First-principles data

formula; system; method; remark; binding energy to a neighboring Mo vacancy (positive = attractive) [eV]
Sb on Mo's site in amorphous Mo2C; mean over sites; DFT (r2SCAN); "not checked against measurements; a learned potential made the glass; some hops differ from the host atom's; sites were chosen for an easy hop of the host's atom"; 0.62